Calculated properties

Within r²SCAN, Y₂Si₂O₇ [No. 227] (+1% axial strain along [110] at fixed cross-section) is found to have a mean distance to the closest neighbouring atom of 1.900 angstrom, a shortest Y–X distance (X in the first shell) of 2.088 angstrom and a longest Y–neighbour distance in the first coordination sphere of 2.090 angstrom.
Co2Cu5Ni5 [C2/m] (+1.5% biaxial strain in the (001) plane, other dimensions held) was studied in r²SCAN, where its mean distance to the closest neighbouring atom equals 2.486 angstrom, its shortest Cu–X distance (X in the first shell) equals 2.490 angstrom and its longest Cu–neighbour distance in the first coordination sphere equals 2.599 angstrom.
IrMn8 [I4/mmm] (on the lattice of IrNi8) was studied in r²SCAN, where its mean distance to the closest neighbouring atom equals 2.425 angstrom and its ⟨d⟩ from the Mn site to its 12 NNs equals 2.495 angstrom.
Within PBEsol, Ba3ZrTi2O9 [Amm2] (+1% biaxial strain in the (001) plane, other dimensions held) is found to have a mean distance to the closest neighbouring atom of 2.144 angstrom, a shortest Ti–X distance (X in the first shell) of 1.909 angstrom and a longest Ti–neighbour distance in the first coordination sphere of 2.075 angstrom.
Within r²SCAN, Al₃Au₃Zr₂Sc [No. 38] (+2% (001) biaxial strain, out-of-plane dimension fixed) is found to have a mean distance to the closest neighbouring atom of 2.732 angstrom, a shortest Zr–X distance (X in the first shell) of 2.908 angstrom and a longest Zr–neighbour distance in the first coordination sphere of 3.602 angstrom.
Within r²SCAN, TiVN2 [R-3m] (-2.25% biaxial strain in the (0001) plane, other dimensions held) is found to have a mean distance to the closest neighbouring atom of 2.045 angstrom, a shortest N–X distance (X in the first shell) of 2.027 angstrom and a longest N–neighbour distance in the first coordination sphere of 2.084 angstrom.
Au₃Co₃Mn₂ [No. 47] (same cell size and shape as Mn₂Pd₃Au₃) was studied in PBEsol, where its mean distance to the closest neighbouring atom equals 2.715 angstrom and its ⟨d⟩ from the Co site to its 12 NNs equals 2.768 angstrom.
Within r²SCAN, BiAg₅O₅ [No. 12] (+1.6% (001) biaxial strain, out-of-plane dimension fixed) is found to have a mean distance to the closest neighbouring atom of 2.210 angstrom, a shortest O–X distance (X in the first shell) of 2.124 angstrom and a longest O–neighbour distance in the first coordination sphere of 2.426 angstrom.
CoIr₂Mo [No. 63] (+1.5% (001) biaxial strain, out-of-plane dimension fixed) was studied in r²SCAN, where its mean distance to the closest neighbouring atom equals 2.633 angstrom, its shortest Co–X distance (X in the first shell) equals 2.629 angstrom and its longest Co–neighbour distance in the first coordination sphere equals 2.747 angstrom.
Within r²SCAN, CrMnTiO₆ [No. 149] (under +3.6% shear between [0001] and [11̄00]) (remark: not the ground state; doubtful: the cells may differ in a second way, such as a distortion that only some of them made, so their differences needn't come from the stated change) is found to have a mean distance to the closest neighbouring atom of 1.867 angstrom, a shortest Ti–X distance (X in the first shell) of 1.917 angstrom and a longest Ti–neighbour distance in the first coordination sphere of 2.144 angstrom.
Within r²SCAN, TlCaNaGe [No. 216] (same cell size and shape as NaCaTlSn) is found to have a mean distance to the closest neighbouring atom of 3.301 angstrom and a ⟨d⟩ from the Ge site to its 8 NNs of 3.301 angstrom.
Within PBEsol, a sheet of InSbSiTe4 is found to have a mean distance to the closest neighbouring atom of 2.894 angstrom, a height difference Δz between the highest and lowest atoms of 10.38 angstrom, a lattice constant a of 4.190 angstrom and a ⟨d⟩ from the Si site to its 6 NNs of 2.878 angstrom.
Within PBEsol, TaHf [No. 221] (-2.25% (001) biaxial strain, out-of-plane dimension fixed) is found to have a mean distance to the closest neighbouring atom of 2.882 angstrom, a shortest Ta–X distance (X in the first shell) of 2.882 angstrom and a longest Ta–neighbour distance in the first coordination sphere of 2.882 angstrom.
YLaRb₂O₄ [No. 10] (same cell size and shape as K₂LaYO₄) was studied in HSE06, where its mean distance to the closest neighbouring atom equals 2.451 angstrom and its ⟨d⟩ from the Rb site to its 6 NNs equals 2.864 angstrom.
Within PBEsol, BaCo2Si [P63/mmc] (-3.6% biaxial strain in the (0001) plane, other dimensions held) is found to have a mean distance to the closest neighbouring atom of 2.465 angstrom, a shortest Co–X distance (X in the first shell) of 2.263 angstrom and a longest Co–neighbour distance in the first coordination sphere of 2.326 angstrom.
Within r²SCAN, Ga₂Li₂La₃ [No. 12] (same cell size and shape as La₃Cu₂Ga₂) is found to have a mean distance to the closest neighbouring atom of 2.726 angstrom and a ⟨d⟩ from the Li site to its 3 NNs of 2.596 angstrom.
Within PBEsol, CdCr2GeO6 [R3] (on the lattice of CdCr2SnO6) is found to have a mean distance to the closest neighbouring atom of 1.990 angstrom and a ⟨d⟩ from the Ge site to its 6 NNs of 1.959 angstrom.
Cd₂Zr [No. 141] (-2.25% (001) biaxial strain, out-of-plane dimension fixed) was studied in r²SCAN, where its mean distance to the closest neighbouring atom equals 3.022 angstrom, its shortest Cd–X distance (X in the first shell) equals 3.022 angstrom and its longest Cd–neighbour distance in the first coordination sphere equals 3.098 angstrom.
GaVO₃ [No. 161] (same cell size and shape as AlGaO₃) was studied in r²SCAN, where its mean distance to the closest neighbouring atom equals 1.877 angstrom and its ⟨d⟩ from the V site to its 6 NNs equals 1.962 angstrom.
ZnCdMg₂O₄ [No. 156] (+2.4% (0001) biaxial strain, out-of-plane dimension fixed) was studied in r²SCAN, where its mean distance to the closest neighbouring atom equals 2.016 angstrom, its shortest Zn–X distance (X in the first shell) equals 1.984 angstrom and its longest Zn–neighbour distance in the first coordination sphere equals 2.041 angstrom.
Within HSE06+D3, C₄Cl₃CoO₄Ge [No. 146] (same cell size and shape as C₄Cl₃CoO₄Sn) is found to have a mean distance to the closest neighbouring atom of 1.502 angstrom and a ⟨d⟩ from the Ge site to its 4 NNs of 2.201 angstrom.
Within PBEsol, TiMg₂O₄ [No. 164] (same cell size and shape as Mg₂SiO₄) is found to have a mean distance to the closest neighbouring atom of 1.851 angstrom and a ⟨d⟩ from the Ti site to its 4 NNs of 1.801 angstrom.
Mn₂TmGe₂ [No. 139] (+3% (110) biaxial strain, out-of-plane dimension fixed) was studied in PBEsol, where its mean distance to the closest neighbouring atom equals 2.552 angstrom, its shortest Mn–X distance (X in the first shell) equals 2.427 angstrom and its longest Mn–neighbour distance in the first coordination sphere equals 2.427 angstrom.
Zn2GaIn [Pmma] (on the lattice of Zn2GaAl) was studied in PBEsol, where its mean distance to the closest neighbouring atom equals 2.667 angstrom and its ⟨d⟩ from the In site to its 12 NNs equals 2.877 angstrom.
beta-GaAgO₂ (under +3.6% shear between [001] and [010]) was studied in HSE06, where its mean distance to the closest neighbouring atom equals 1.968 angstrom, its shortest O–X distance (X in the first shell) equals 1.835 angstrom and its longest O–neighbour distance in the first coordination sphere equals 1.851 angstrom.
PtNi₃Mn [No. 107] (same cell size and shape as MnNi₃Co) was studied in PBEsol, where its mean distance to the closest neighbouring atom equals 2.398 angstrom and its ⟨d⟩ from the Pt site to its 14 NNs equals 2.646 angstrom.
Within PBEsol, NiLaO₆Br [No. 149] (uud state) is found to have a mean distance to the closest neighbouring atom of 1.916 angstrom.
Mn₂NbTe₆ [No. 12] (same cell size and shape as NbTi₂Te₆) was studied in rVV10, where its mean distance to the closest neighbouring atom equals 2.712 angstrom and its ⟨d⟩ from the Mn site to its 6 NNs equals 2.710 angstrom.
Sn₃Rh₆SrAs [No. 187] (under +4.5% shear between [112̄0] and [11̄00]) was studied in r²SCAN, where its mean distance to the closest neighbouring atom equals 2.609 angstrom, its shortest As–X distance (X in the first shell) equals 2.460 angstrom and its longest As–neighbour distance in the first coordination sphere equals 2.577 angstrom.
NbZrO₄ [No. 166] (+2% axial strain along [0001] at fixed cross-section) was studied in r²SCAN, where its mean distance to the closest neighbouring atom equals 2.182 angstrom, its shortest O–X distance (X in the first shell) equals 2.175 angstrom and its longest O–neighbour distance in the first coordination sphere equals 2.535 angstrom.
Al₃Ru₂ [No. 139] (+1.5% axial strain along [100] at fixed cross-section) was studied in r²SCAN, where its mean distance to the closest neighbouring atom equals 2.553 angstrom, its shortest Ru–X distance (X in the first shell) equals 2.526 angstrom and its longest Ru–neighbour distance in the first coordination sphere equals 3.124 angstrom.
Within r²SCAN, NiLaO₃ [No. 167] (+3% (0001) biaxial strain, out-of-plane dimension fixed) is found to have a mean distance to the closest neighbouring atom of 2.074 angstrom, a shortest O–X distance (X in the first shell) of 1.971 angstrom and a longest O–neighbour distance in the first coordination sphere of 1.971 angstrom.